| crystal | symmetry | case | method | remark | result |
|---|---|---|---|---|---|
| Cu2Cr3SbSe8 | R-3m | spins 120° order | DFT-PBEsol | - | theoretical band-gap energy 0.00 eV |
| rhombohedral BiAuSr | R3m | - | HISS+SOC | - | theoretical band-gap energy 0.00 eV |
| monoclinic Ca2GeSe4 | P21/m | - | hybrid DFT (HSE06) | - | theoretical min. direct gap 2.147 eV |
| tetragonal MgPb4S3Se2 | I4mm | sheared by +3% between the [100] and [001] axes | r²SCAN+rVV10 | doubtful: the cells may differ in a second way, such as a distortion that only some of them made, so their differences needn't come from the stated change | m_h* (harmonic average over directions) 0.282 m₀ |
| triclinic C6H16O14 | P-1 | at p = 1 GPa | HSE06+D3 | - | theoretical min. direct gap 7.252 eV |
| TiMo2Co | Imm2 | spins up-down-up-down | DFT (r2SCAN) | doubtful | ΔE with respect to the parallel-spin start 13.44 meV per Co atom |
| triclinic C10H8Br2F2N2Ni | P-1 | at p = 0.5 GPa | r²SCAN+rVV10 | - | volume per atom 11.2 Å^3/atom |
| tetragonal Rb2SBr4 | I4/mmm | sheared by +1.5% between the [100] and [001] axes | DFT (r2SCAN) | doubtful | m_e* 0.72 m₀ |
| tetragonal V2Ca3O7 | I4/mmm | - | PET-MAD-S 1.6 (machine-learned potential) | - | volume per atom 11.3 Å^3/atom |
| trigonal Ru2SrS6 | P-31m | - | DFT-PBEsol | - | compression modulus 100 GPa |
| orthorhombic AlRu3Ti4 | Pmmm | - | DFT-PBEsol | - | heat of formation -0.63 eV per atom |
| monoclinic Ca2N2Br | C2/c | (010) plane strained biaxially by +0.5% | DFT-PBEsol | - | volume per atom 17.6 Å^3/atom |
| triclinic C25H20BrNO3 | P1 | - | rVV10 | - | lattice parameter along the a axis 7.052 angstrom; lattice constant b 10.03 angstrom; c 15.94 angstrom; ρ 1.514 g/cm^3; ⟨d_NN⟩ 1.169 angstrom; minimum first-shell distance around H 1.084 angstrom |
| tetragonal Rh2PuSi2 | I4/mmm | (100) plane strained biaxially by +2% | DFT (r2SCAN) | not the ground state | volume per atom 16.9 Å^3/atom |
| monoclinic HfPbRb2Se4 | P2/m | at the lattice parameters of K2PbHfSe4 | DFT-PBEsol | - | Θ_D (elastic) 218.5 K |
| trigonal CdBaO2 | P3121 | - | DD-RSH-CAM | - | theoretical min. direct gap 3.968 eV |